Compound	Symmetry	Functional	Remark	Result
Ni3ZnB (nickel zinc boride)	Pmma, No. 51	r2SCAN meta-GGA	-	volume per atom 10 Å³ per atom
Ca3PtAg2 intermetallic	Cmmm, No. 65	r2SCAN meta-GGA	-	Re(ε) at 633 nm -11; imaginary part of the dielectric constant at a wavelength of 633 nm 9.6
BiRuF6 (bismuth ruthenium fluoride)	R-3, No. 148	r2SCAN meta-GGA	-	net magnetization 0.0 Bohr magnetons per atom
MnFeRu2 intermetallic	P4/mmm, No. 123	r2SCAN meta-GGA	-	B0 217 GPa
Sc2Zr5In intermetallic	Amm2, No. 38	r2SCAN meta-GGA	-	imaginary part of the interband dielectric function at 3 eV 16; imaginary part of the interband dielectric function at 5 eV 7.6
K2PaNp2Se6 (potassium protactinium neptunium selenide)	C2/m, No. 12	r2SCAN+rVV10	-	hull distance 23 meV/atom; energy of cohesion 4.91 eV atom⁻¹; ρ 5.83 g/cc; E_form (SOC) -1.712 eV atom⁻¹
Mg6PtAg	R-3m	r2SCAN meta-GGA	-	absorption cross section per unit volume of a small sphere in water from 400 to 700 nm 15 μm²/μm³; absorption cross section per unit volume of a small sphere in water from 700 to 1350 nm 5.5 μm²/μm³
Cs2Ag2HgCl6	R-3m	HSE06 hybrid DFT	-	calculated minimum direct band gap 2.20 eV; calculated Eg (with SOC) 2.14 eV; calculated smallest direct gap including spin–orbit coupling (SOC) 2.14 eV
Ag3F4 (silver fluoride)	P63/m, No. 176	r2SCAN meta-GGA	-	saturation magnetisation μ_0M_s 0.11 T; Fermi-level spin polarization -97 %
RuAl14 intermetallic	P42/mnm, No. 136	r2SCAN meta-GGA	-	unscreened Drude ħω_p 4.51 eV; lowest bulk plasmon energy 16.82 eV; negative of the ratio of the real to the imaginary part of the permittivity at 633 nm 0.97; total solar absorptance of an opaque surface 19 %; visible transmittance T_vis at a film thickness of 10 nm 9 %; hyperbolic bandwidth 0.00 eV
ScIr6Ga5 intermetallic	Cmmm, No. 65	r2SCAN meta-GGA	-	enthalpy of formation -0.6 eV atom⁻¹
Ba2NbMoN5	Cmc21	r2SCAN meta-GGA	-	enthalpy of formation -1.0 eV atom⁻¹
La2Pt4InSn	P-3m1	r2SCAN meta-GGA	metallic, and in good metals electrons carry most of the heat	bulk-to-shear modulus ratio 3.01; speed of longitudinal sound waves 3.58 km/s; transverse wave speed cT 1.72 km/s; average speed of sound 1.93 km/s; Debye temperature 205 K; κph,min 0.50 W/(m·K)
Ba2Cu3Au intermetallic	Fmmm, No. 69	r2SCAN meta-GGA	-	average Bader charge of Ba 1.24 e; average Bader charge of Cu -0.48 e; average Bader charge of Au -1.03 e
RuRhPt intermetallic	I4mm, No. 107	r2SCAN meta-GGA	-	Ru 4d orbital occupancy per atom 7.1; centroid of the occupied Ru 4d PDOS (EF = 0) -3.27 eV; Rh 4d orbital occupancy per atom 8.1; centroid of the occupied Rh 4d PDOS (EF = 0) -3.23 eV; Pt 5d orbital occupancy per atom 8.8; centroid of the occupied Pt 5d PDOS (EF = 0) -3.96 eV
Y3PtAl3 intermetallic	C2/m, No. 12	r2SCAN meta-GGA	-	plasma energy 2.59 eV; √⟨v_F²⟩ 3.31 ×10⁵ m/s; figure of merit ρ0λ 26.3 ×10⁻¹⁶ Ω m²; minimum plasma energy ħω_p 1.68 eV; highest plasma frequency ωp in any direction 3.46 eV; resistivity scaling figure of merit ρλ for the best axis 15.3 ×10⁻¹⁶ Ω m²
Zr4Nb2C3P3	C2/c, No. 15	r2SCAN meta-GGA	-	Zr 4d orbital occupancy per atom 2.9; Nb 4d orbital occupancy per atom 4.0; C 2p orbital occupancy per atom 3.3; centroid of the occupied C 2p PDOS (EF = 0) -3.38 eV; P 3p orbital occupancy per atom 3.7; centroid of the occupied P 3p PDOS (EF = 0) -3.21 eV
Rh5PdSn3	P63/mcm	r2SCAN meta-GGA	-	Rh 4d projected DOS at the Fermi level (states/eV per Rh atom) 1.19; Pd 4d projected DOS at the Fermi level (states/eV per Pd atom) 0.49; Sn 5s projected DOS at the Fermi level (states/eV per Sn atom) 0.031; Sn 5p projected DOS at the Fermi level (states/eV per Sn atom) 0.25
La2Cu4Zn5 intermetallic	Fmmm, No. 69	r2SCAN meta-GGA	-	La 5d orbital occupancy per atom 2.8; centroid of the occupied La 5d PDOS (EF = 0) -2.21 eV; La 4f orbital occupancy per atom 0.2; centroid of the occupied La 4f PDOS (EF = 0) -1.76 eV; Cu 3d orbital occupancy per atom 9.7; centroid of the occupied Cu 3d PDOS (EF = 0) -3.20 eV
AcPuO5	Immm	r2SCAN meta-GGA	-	me* 2.90 m0
TiV5(PO4)6	P1	r2SCAN+U	-	enthalpy of formation -2.6 eV atom⁻¹
La7OsBr12 (lanthanum osmium bromide)	R-3, No. 148	r2SCAN+rVV10	-	me* 0.66 m0
BaAgAu3	Cmcm	r2SCAN meta-GGA	-	DOS(EF) (with SOC) 0.16 per eV per atom
Y3FeGa3Ge2 (yttrium iron gallium germanide)	P-62m, No. 189	r2SCAN meta-GGA	-	Y 4d projected DOS at the Fermi level (states/eV per Y atom) 0.19; Fe 3d projected DOS at the Fermi level (states/eV per Fe atom) 0.65; Ga 4s projected DOS at the Fermi level (states/eV per Ga atom) 0.007; Ga 4p projected DOS at the Fermi level (states/eV per Ga atom) 0.043; Ge 4s projected DOS at the Fermi level (states/eV per Ge atom) 0.001; Ge 4p projected DOS at the Fermi level (states/eV per Ge atom) 0.061